Simulation summary

ordered Mg0.5Zn0.5Te (space group P3m1) by PBE+D3 -> formation energy -0.56 eV per atom
CdZnCl4 (space group C2/m) by revPBE+D3(BJ) (remark: doubtful: it includes the strain energy of another functional's geometry) -> formation energy -1.18 eV per atom
Al2InGaTe2Se2 (space group C2) by LDA (remark: doubtful: it includes the strain energy of another functional's geometry) -> formation energy -0.32 eV per atom
Re1 S1 Te1 (space group R3m), 2D form, 1 layer by PET-MAD-S 1.6 (machine-learned potential) (remark: doubtful: it includes the strain energy of another functional's geometry) -> formation energy 0.08 eV per atom
K5 Sb3 Sr2 (space group I4/mmm) by GGA-PBEsol -> formation energy -0.61 eV per atom
CdZn3SeSTe2 (space group Cm) by r²SCAN -> formation energy -0.67 eV per atom
B1 NaI by PET-OMat-S (machine-learned potential) -> formation energy -1.38 eV per atom [measured: formation enthalpy = -288 kJ/mol (298 K)]
TiSiC2 (space group P63mc) by GGA-PBE -> formation energy -0.13 eV per atom
B-phase VO2 by GGA-PBE -> formation energy -2.37 eV per atom [measured: V2O4 (lenoblite): formation enthalpy = -1435 kJ/mol, or -2.479 eV/atom (298 K)]
HfTi3N4 (space group C2/m) by GGA-PBE -> formation energy -1.73 eV per atom
AlGa3N4 (space group P3m1) by GGA-PBE (remark: doubtful: it includes the strain energy of another functional's geometry) -> formation energy -0.68 eV per atom
Nb1 O4 Sc1 (space group I41/a) by MACE-MPA-0 (machine-learned potential) -> formation energy -3.13 eV per atom